Calculated properties

Calculations on heavily As-doped Si3Ge (P-4m2) with 0.521% substitution on the Si sublattice (1.9×10²⁰ cm⁻³) (ordered (non-random) alloy, ordered array of neutral dopants, site adjacent to 2 Si and 2 Ge atoms, undoped-host r2SCAN cell, site point group C2v, SOC off) with LAK on r2SCAN geometries (remark: not checked against measurements; another form is close in energy, and other methods may prefer it) yield a shift of the valence band edge on doping (aligned at the host's cores) of -0.010 eV, a spectral weight kept by the valence band edge of 99 %, a share of the valence band edge on As of 0.2 %, a shift of the conduction band edge on doping (aligned at the host's cores) of -0.020 eV, a spectral weight kept by the conduction band edge of 100 % and a share of the conduction band edge on As of 0.7 %. With LAK on r2SCAN geometries, we obtain for N-substituted InAs (F-43m, 3.12% N occupancy on the As site, 5.6×10²⁰ cm⁻³) (periodically repeated neutral impurity, at the pure host's r2SCAN+rVV10 lattice constants, SOC not included) (remark: not checked against measurements) a shift of the valence band edge on doping (aligned at the host's cores) of -0.024 eV, a spectral weight kept by the valence band edge of 96 %, a share of the valence band edge on N of 1.3 %, a shift of the conduction band edge on doping (aligned at the host's cores) of -0.350 eV, a spectral weight kept by the conduction band edge of 80 % and a share of the conduction band edge on N of 3.2 %. Calculations on InGaZnO4 (R3m) with Tl on 6.25% of the Zn sites (7.7×10²⁰ cm⁻³) (crystal with Ga and Zn in separate layers, periodic array of neutral dopants, at the undoped r2SCAN lattice, no spin-orbit coupling) with TASK on r2SCAN geometries (remark: not checked against measurements; its carriers are neither clearly free nor bound) yield a shift of the valence band edge on doping (aligned at the host's cores) of -0.038 eV, a spectral weight kept by the valence band edge of 95 %, a share of the valence band edge on Tl of 0.4 %, a shift of the conduction band edge on doping (aligned at the host's cores) of -0.280 eV, a spectral weight kept by the conduction band edge of 86 % and a share of the conduction band edge on Tl of 13 %. With r²SCAN, we obtain for F-doped MgZnO2 (Pmc2₁), 3.12% F_O, 1.3×10²¹ cm⁻³ (ordered alloy, periodic array of neutral dopants, site beside 2 Mg and 2 Zn, at the undoped r2SCAN lattice, site symmetry m, no spin-orbit coupling) (remark: not checked against measurements; another form is close in energy, and other methods may prefer it) a shift of the valence band edge on doping (aligned at the host's cores) of -0.040 eV, a spectral weight kept by the valence band edge of 90 %, a share of the valence band edge on F of 0.0 %, a shift of the conduction band edge on doping (aligned at the host's cores) of -0.124 eV, a spectral weight kept by the conduction band edge of 98 % and a share of the conduction band edge on F of 1.1 %. With LAK on r2SCAN geometries, we obtain for silicon (space group Fd-3m) substitutionally doped with beryllium to 3.9×10²⁰ atoms/cm³ (0.781 atomic percent) (neutral dopants in a periodic supercell, undoped r2SCAN lattice parameters, without SOC) (remark: not checked against measurements) a shift of the valence band edge on doping (aligned at the host's cores) of 0.156 eV, a spectral weight kept by the valence band edge of 84 %, a share of the valence band edge on Be of 5.2 %, a shift of the conduction band edge on doping (aligned at the host's cores) of 0.050 eV, a spectral weight kept by the conduction band edge of 99 % and a share of the conduction band edge on Be of 0.2 %. Calculations on Zn2SnO4 (P4122) doped with 3.1×10^21 cm^-3 W on Sn sites (25% substitution) (neutral dopants in a periodic supercell, undoped r2SCAN lattice parameters, without SOC) with LAK on r2SCAN geometries (remark: not checked against measurements; dopant states pin the Fermi level, so the carrier count is an estimate) yield a shift of the valence band edge on doping (aligned at the host's cores) of -0.028 eV, a spectral weight kept by the valence band edge of 96 %, a share of the valence band edge on W of 0.4 %, a spin splitting of the valence band edge (minority minus majority) of 0.026 eV, a shift of the conduction band edge on doping (aligned at the host's cores) of 0.275 eV and a spectral weight kept by the conduction band edge of 62 %. With r²SCAN, we obtain for Ta-doped InGaZnO4 (R3m, 11.1% of Zn sites substituted, 1.4×10²¹ cm⁻³) (crystalline, Ga and Zn in distinct layers, ordered neutral dopants, lattice constants fixed at pristine r2SCAN values, dopant site symmetry m, SOC neglected) (remark: not checked against measurements; another form is close in energy, and other methods may prefer it) a shift of the valence band edge on doping (aligned at the host's cores) of -0.201 eV, a spectral weight kept by the valence band edge of 63 %, a share of the valence band edge on Ta of 0.3 %, a spin splitting of the valence band edge (minority minus majority) of 0.003 eV, a shift of the conduction band edge on doping (aligned at the host's cores) of -0.083 eV and a spectral weight kept by the conduction band edge of 99 %. Calculations on In2O3:Re (Ia-3, [Re] = 9.5×10²⁰ cm⁻³, 3.12% of In sites) (neutral dopant in a periodic supercell, site coordinated by 6 O, undoped r2SCAN lattice parameters, site symmetry -3, without SOC) with LAK on r2SCAN geometries (remark: not checked against measurements) yield a shift of the valence band edge on doping (aligned at the host's cores) of -0.049 eV, a spectral weight kept by the valence band edge of 87 %, a share of the valence band edge on Re of 0.2 %, a spin splitting of the valence band edge (minority minus majority) of 0.017 eV, a shift of the conduction band edge on doping (aligned at the host's cores) of 0.031 eV and a spectral weight kept by the conduction band edge of 97 %.